Compound, Symmetry, Method, Spectral extent of optical hyperbolicity [eV], Interband ε2 averaged over 800–2500 nm
Zr4SnSe8, R-3m, r2SCAN+rVV10, 0.72, 1.7